Within GGA-PBE, Pb6SeTe5 in C2/m (+2.4% biaxial strain in the (100) plane) is found to have a mean electron effective mass of 0.14 m_e.

Within GGA-PBEsol, anatase TiO$_{2}$ in I4$_{1}$/amd is found to have a mean electron effective mass of 0.56 m_e. When it is measured, the electron mass is 1 m_e (anatase, approximate).